## ordered Mo0.5W0.5N (P-3m1, trigonal), -2.4% uniaxial strain along [0001]
GGA-PBE results
computed band-gap energy: 0.00 eV

## AgP2BiS6, nanosheet, on the lattice of AgP2BiSe6
r²SCAN results
remark: doubtful: a control may not isolate what it is meant to, or may not be quite as described
computed band-gap energy: 2.45 eV

## NiRu11 (Pmm2, orthorhombic)
RPBE results
computed band-gap energy: 0.00 eV

## InSc4YN6 (Cm, monoclinic), -4.5% uniaxial strain along [010]
HSE results
computed band-gap energy: 1.57 eV

## ordered KCl0.5Br0.5 (P4/mmm, tetragonal), at 4.5 GPa
GW (G0W0 from PBE) results
computed band-gap energy: 7.71 eV

## LiBSiSe4 (I-4, tetragonal)
GW (G0W0 from PBEsol) results
computed band-gap energy: 3.58 eV

## Ti2CaBaO6 (P4/mmm, tetragonal), +3.6% shear strain between [110] and [001]
RPBE results
computed band-gap energy: 1.81 eV

## Ga4AlP2As3 (R3m)
HSE results
computed band-gap energy: 1.85 eV

## α-PbCsBr3, +5.4% shear strain between [001] and [110]
revPBE results
computed band-gap energy: 1.54 eV

## SnO2 (Fd-3m, cubic)
HSEsol results
computed band-gap energy: 3.44 eV
measured: SnO2 (rutile, P42/mnm): band gap 3.7 eV

## VMgPCl (P4/mmm, tetragonal), on the lattice of MgVPBr
revPBE results
computed band-gap energy: 0.00 eV

## HfS3, nanosheet, +0.8% biaxial strain in its plane
HSE results
computed band-gap energy: 2.03 eV